Calculated properties

When H-terminated Ge(100)-(2×1), one H per dimer atom, with 0.8 HCl per nm² adsorbed (1.28 nm² surface cell) is calculated with r2SCAN+rVV10 (remark: a rebuilt layer, which a real surface needn't reach; from a provisional projection), the ⟨ICOHP⟩ of Cl–Ge bonds, added Cl bound to 1 Ge is -6.03 eV and the mean ICOBI per Cl–Ge bond, added Cl with 1 Ge neighbors is 0.85.